| formula | symmetry | system | functional | remark | result | expt. |
|---|---|---|---|---|---|---|
| TiWAl₆ | P4/mmm | - | EAM (force field) | doubtful: it relaxed to a cell whose proportions differ from the given one's by over 8% | bulk modulus 83 GPa | - |
| A-type lanthana | - | under uniaxial strain of +2% in the [0001] direction | GW (G₀W₀@PBE) | - | calculated band gap 5.53 eV | unstrained La2O3 (P-3m1): band gap 6.0 eV (approximate) |